{"formula": "211 MAX phase AlTa2C", "xc": "r²SCAN", "energy width of the hyperbolic regime [eV]": 0.00, "chroma": 5, "L*": 72.5, "a* (CIE 1976 L*a*b*)": 3, "CIE 1976 colour parameter b*": 4, "lowest plasma energy Ep over electric-field directions [eV]": 2.47}
{"formula": "orthorhombic calcium titanium oxide CaTi2O4", "sg": "Cmcm", "case": "(130) slab", "xc": "r²SCAN", "workfunction [eV]": 1.6}
{"formula": "monoclinic InSeBr", "sg": "P2_1/c", "xc": "r2SCAN+rVV10", "formation energy [eV/atom]": -0.8}
{"formula": "Mo4N3", "sg": "Imm2", "xc": "r2SCAN, with independent particles", "film k at 193 nm": 2.55, "index of refraction of the film at 193 nm": 2.01}